First-principles data

formula, space group, system, theory, remark, result
molybdenum rhenium telluride (MoReTe4), P-6m2, -, PW91, doubtful: it includes the strain energy of another functional's geometry, energy of formation -0.04 eV per atom
Ti8CN3, C222, +2% biaxial strain in the (001) plane, GGA-PBEsol, -, "density of states within about 0.4 eV of the Fermi level 0.513 states/eV per atom; energy relative to the unstrained cell 8.884 meV/atom; mean in-plane stress, positive in tension 5.710 GPa"